With RPBE on rescaled r2SCAN geometries, we obtain for a free-standing 0.75 nm diameter [100] nanowire of Cu (space group Fm-3m) (14 atoms per repeat) (remark: not checked against measurements) an excess energy with respect to bulk at 0 K of 0.562 eV per atom and a surface excess energy based on nominal area at 0 K of 1.41 J m-2.